First-principles data

[HSE06] triclinic ordered W0.75Mo0.25Se1.25Te0.75 (No. 1), substitutional antimony impurity at the tellurium site (next to 3 W), 1 out of 12: theoretical widest band gap in the vicinity of the Fermi level = 1.234 eV, theoretical energy separation between the highest filled and lowest empty states = 0.000 eV
[DD-RSH-CAM] alpha-NiMoO4, substitutional arsenic impurity at the nickel site (site 2 of 2), 1 out of 4: theoretical widest band gap in the vicinity of the Fermi level = 1.460 eV, theoretical energy separation between the highest filled and lowest empty states = 0.000 eV, total magnetic moment per cell = 5 Bohr magnetons, max. atomic spin moment m_s = 1.825 Bohr magnetons [experimental value: undoped NiMoO4 (C2/m): optical gap = 2.81 eV (powder, UV-Vis diffuse reflectance)]
[HSE06] trigonal RbMgSbBr6 (No. 149), substitutional tellurium impurity at the bromine site, doped with 5.56% tellurium: theoretical widest band gap in the vicinity of the Fermi level = 2.049 eV, theoretical energy separation between the highest filled and lowest empty states = 1.443 eV, total magnetic moment per cell = 1 Bohr magnetons, max. atomic spin moment m_s = 0.614 Bohr magnetons
[B3PW91] trigonal InGaAl4P6 (No. 156): theoretical widest band gap in the vicinity of the Fermi level = 2.288 eV, theoretical energy separation between the highest filled and lowest empty states = 2.288 eV